compound; system; theory; remark; result
dissociation of adsorbed CH₃OH into adsorbed CH₃O and H on Ru(10-15) at an EtCp precoverage of 1.8 nm⁻²; supercell area of 1.69 nm²; harmonic transition-state theory on r²SCAN+rVV10//rev-vdW-DF2; "the same calculation in rev-vdW-DF2 missed its lab check on clean surfaces' barriers; any barrier to entering the layer is left out"; log10 of the probability of reaction per impinging gas molecule at 300 °C, provided the layer does not block it 0.0
Cl loss from Si₂Cl₆* to give SiCl₂SiCl₃* and Cl* on the Si-terminated (112) facet of tetragonal-phase MoSi₂ already carrying 4.8 Br adatoms per nm²; supercell area of 1.24 nm²; harmonic transition-state theory on RPBE//rev-vdW-DF2; "the surface itself rearranges; the layer rearranges into a higher form than its reference, and a lower one may exist; the saddle is mainly another motion than the bond's breaking; may be too fast, as any rise to the separated fragments isn't counted"; log10 of the probability of reaction per impinging gas molecule at 300 °C, provided the layer does not block it -36.7
surface reaction Al(CH₃)₂Cl(ads) → Al(CH₃)₂(ads) + Cl(ads) on Al/Co-terminated CoAl(110) initially covered with CH₂CHCH₂ at 3.3 per nm²; supercell area of 0.91 nm²; harmonic transition-state theory on RPBE//rev-vdW-DF2; "the barrier may be too high, as the path starts above the reactants' lowest state; the layer rearranges into a higher form than its reference, and a lower one may exist; no saddle, and the path may rise further; may be too fast, as any rise to the separated fragments isn't counted"; log10 of the probability of reaction per impinging gas molecule at 300 °C, provided the layer does not block it -13.9
reaction TiI4* → TiI3* + I* on Al-terminated γ-TiAl(110) precovered with 8.8 CH3 per nm²; supercell area of 1.37 nm²; harmonic transition-state theory on r²SCAN+rVV10//rev-vdW-DF2; "the same calculation in rev-vdW-DF2 missed its lab check on clean surfaces' barriers; the layer has a lower arrangement that the search missed; the surface itself rearranges; the energy of spin polarization is rev-vdW-DF2's; counts from the reactant's rearranged layer; the search may have missed a lower arrangement of the layer; may include a further rebuilding of the surface; the layer is metastable; any barrier to entering the layer is left out; the slab's lower magnetic state isn't used; may be too fast, as any rise to the separated fragments isn't counted; DFT didn't follow the whole path"; log10 of the probability of reaction per impinging gas molecule at 300 °C, provided the layer does not block it -2.9
Cl loss from SiClF₃* to give SiF₃* and Cl* on the Si-terminated (112) facet of tetragonal-phase WSi₂ already carrying 9.6 F adatoms per nm²; supercell area of 1.24 nm²; harmonic transition-state theory on r²SCAN+rVV10//rev-vdW-DF2; "the same calculation in rev-vdW-DF2 missed its lab check on clean surfaces' barriers; the barrier may be too high, as the path starts above the reactants' lowest state; the surface itself rearranges; the layer rearranges into a higher form than its reference, and a lower one may exist; may include a further rebuilding of the surface"; log10 of the probability of reaction per impinging gas molecule at 300 °C, provided the layer does not block it -20.5
elementary step HCOOH* → CHOH* + O* on Rh(111) precovered with 1.3 cyclopentadienyl groups per nm²; supercell area of 1.57 nm²; harmonic transition-state theory on optB88-vdW//rev-vdW-DF2; "the same calculation in rev-vdW-DF2 missed its lab check on clean surfaces' barriers; any barrier to entering the layer is left out"; log10 of the probability of reaction per impinging gas molecule at 300 °C, provided the layer does not block it -6.2
reaction Al(Me-amd)(C2H5)2* → Al(Me-amd)(C2H5)* + C2H5* on Al-terminated θ-CuAl2(001); Me-amd: N,N'-dimethylacetamidinate; harmonic transition-state theory on rev-vdW-DF2; "this method missed its lab check on barriers; the saddle has no imaginary mode on a rigid slab"; log10 of the reactive sticking probability at 300 °C -0.3
MoO₂I₂* → MoO₂I* + I* on Mo(110) already carrying 10.7 × 10¹⁴ CO/cm²; supercell area of 1.12 nm²; harmonic transition-state theory on RPBE//rev-vdW-DF2; "the barrier may be too high, as the path starts above the reactants' lowest state; the saddle has no imaginary mode on a rigid slab; the layer rearranges into a higher form than its reference, and a lower one may exist; may be too fast, as any rise to the separated fragments isn't counted"; log10 of the probability of reaction per impinging gas molecule at 300 °C, provided the layer does not block it -37.1
reaction Rh(CH2CHCH2)(CO)2* → Rh(CO)2* + CH2CHCH2* on Si-terminated MnP-type RhSi(011) (axes b < a < c) precovered with 3.8 CH2CHCH2 per nm²; supercell area of 1.58 nm²; harmonic transition-state theory on optB88-vdW//rev-vdW-DF2; "the same calculation in rev-vdW-DF2 missed its lab check on clean surfaces' barriers; the layer has a lower arrangement that the search missed; the saddle has no imaginary mode on a rigid slab; the surface itself rearranges; any barrier to entering the layer is left out; may be too fast, as any rise to the separated fragments isn't counted"; log10 of the probability of reaction per impinging gas molecule at 300 °C, provided the layer does not block it 0.0
the reaction Ni(CH2CHCH2)(Cp)* → Ni(cyclo[CCHCHCHCH])(CH2CHCH2)* + H* on Al/Ni-terminated NiAl(110) precovered with 22.4 Ni per nm²; 0.94 nm² cell; harmonic transition-state theory on RPBE//rev-vdW-DF2; "the barrier may be too high, as the path starts above the reactants' lowest state; only an estimate, as no saddle converged; may be too fast, as any rise to the separated fragments isn't counted"; log10 of the reactive sticking probability at 300 °C -1.9
SiH₄* → SiH₃* + H* on Nb-precovered, Si-terminated NbSi₂(10-12) (16.9 Nb/nm²); supercell area of 1.53 nm²; harmonic transition-state theory on r²SCAN+rVV10//rev-vdW-DF2; "the same calculation in rev-vdW-DF2 missed its lab check on clean surfaces' barriers; the surface itself rearranges; counts from the reactant's rearranged layer; the layer is metastable"; log10 of the reactive sticking probability at 300 °C 0.0
AlH(CH₃)₂* → Al(CH₃)₂* + H* on Cl-precovered, Al-terminated Al₃Ti(110) (10.0 Cl/nm²); supercell area of 1.4 nm²; harmonic transition-state theory on rev-vdW-DF2; "this method missed its lab check on clean surfaces' barriers; the layer has a lower arrangement that the search missed; the barrier may be far too high, as the path may not begin at the reactant's lowest pose; the saddle has no imaginary mode on a rigid slab; the surface itself rearranges; may include a further rebuilding of the surface; any barrier to entering the layer is left out"; log10 of the probability of reaction per impinging gas molecule at 300 °C, provided the layer does not block it 0.0
the reaction Si2H6* → SiH3SiH2* + H* on Si-terminated PtSi(011) (axes b < a < c) precovered with 3.8 CH3 per nm²; 1.58 nm² cell; harmonic transition-state theory on optB88-vdW//rev-vdW-DF2; "the same calculation in rev-vdW-DF2 missed its lab check on clean surfaces' barriers; any barrier to entering the layer is left out"; log10 of the probability of reaction per impinging gas molecule at 300 °C, provided the layer does not block it -1.3
SiHCl₃* → SiHCl₂* + Cl* on Co/Si-terminated CoSi(100) with 1.9 EtCp/nm² preadsorbed; supercell area of 1.56 nm²; harmonic transition-state theory on RPBE//rev-vdW-DF2; "any barrier to entering the layer is left out; DFT didn't follow the whole path"; log10 of the probability of reaction per impinging gas molecule at 300 °C, provided the layer does not block it -11.1
SiH₃N(CH₃)₂* → SiH₂N(CH₃)₂* + H* on a RuSi(110) slab (CsCl type, Ru/Si-terminated) with a preadsorbed F coverage of 12.3 nm⁻²; supercell area of 0.97 nm²; harmonic transition-state theory on RPBE//rev-vdW-DF2; "the layer has a lower arrangement that the search missed; the surface itself rearranges; counts from the reactant's rearranged layer; may include a further rebuilding of the surface; any barrier to entering the layer is left out; may be too fast, as any rise to the separated fragments isn't counted"; log10 of the probability of reaction per impinging gas molecule at 300 °C, provided the layer does not block it -9.3
the reaction N2H4* → 2 NH2* on Ir(111) precovered with 1.2 (EtCp) per nm²; 1.61 nm² cell; harmonic transition-state theory on rev-vdW-DF2; "this method missed its lab check on clean surfaces' barriers; any barrier to entering the layer is left out"; log10 of the probability of reaction per impinging gas molecule at 300 °C, provided the layer does not block it 0.0
SiH₂Cl₂* → SiHCl₂* + H* on Cl-precovered, Si-terminated TaSi₂(10-12) (9.2 Cl/nm²); supercell area of 1.53 nm²; harmonic transition-state theory on RPBE//rev-vdW-DF2; "the layer has a lower arrangement that the search missed; the barrier may be too high, as the path starts above the reactants' lowest state; the surface itself rearranges; counts from the reactant's rearranged layer; the top may be too high, as its layer is in a higher form than the reactant's; may include a further rebuilding of the surface; the layer is metastable"; log10 of the probability of reaction per impinging gas molecule at 300 °C, provided the layer does not block it -34.3
decomposition of SiH₃N(CH₃)₂* to N(CH₃)₂* + SiH₃* on acac-covered Ni/Si-terminated NiSi(111) at 1.9 acac/nm²; 1.54 nm² cell, acac: acetylacetonate; harmonic transition-state theory on rev-vdW-DF2; "this method missed its lab check on clean surfaces' barriers; no saddle, and the path may rise further; may be too fast, as any rise to the separated fragments isn't counted"; log10 of the probability of reaction per impinging gas molecule at 300 °C, provided the layer does not block it -6.8
splitting of surface-bound SiI₃OCH₃ into surface-bound CH₃O and SiI₃ on the Si-terminated (210) face of HfSi (b shortest, a longest); -; harmonic transition-state theory on rev-vdW-DF2; "this method missed its lab check on barriers; the path may rise further; it probably has a faster way to split; only an estimate, as no saddle converged"; log10 of the reactive sticking probability at 300 °C 0.0
the reaction AlH3(N(CH3)3)* → AlH3* + N(CH3)3* on Al/Rh-terminated RhAl(110) precovered with 5.9 Cl per nm²; 1.01 nm² cell; harmonic transition-state theory on r²SCAN+rVV10//rev-vdW-DF2; "the same calculation in rev-vdW-DF2 missed its lab check on clean surfaces' barriers; the barrier may be too high, as the path starts above the reactants' lowest state; only an estimate, as no saddle converged; may be too fast, as any rise to the separated fragments isn't counted"; log10 of the probability of reaction per impinging gas molecule at 300 °C, provided the layer does not block it 0.0
reaction NiCp(NO)* → Ni(NO)* + (Cp)* on Si-terminated NiSi2(111) precovered with 5.2 I per nm²; supercell area of 1.15 nm²; harmonic transition-state theory on optB88-vdW//rev-vdW-DF2; "the same calculation in rev-vdW-DF2 missed its lab check on clean surfaces' barriers; may be too fast, as any rise to the separated fragments isn't counted"; log10 of the probability of reaction per impinging gas molecule at 300 °C, provided the layer does not block it -4.6
TaCl₅* scission to TaCl₄* + Cl* on Al-terminated Al₃Ta (110) precovered by 7.2 Cl nm⁻²; supercell area of 1.4 nm²; harmonic transition-state theory on rev-vdW-DF2; "this method missed its lab check on clean surfaces' barriers; the barrier may be far too high, as the path may not begin at the reactant's lowest pose; the surface itself rearranges; counts from the reactant's rearranged layer; may include a further rebuilding of the surface; DFT didn't follow the whole path; may be too fast, as any rise to the separated fragments isn't counted"; log10 of the probability of reaction per impinging gas molecule at 300 °C, provided the layer does not block it -9.9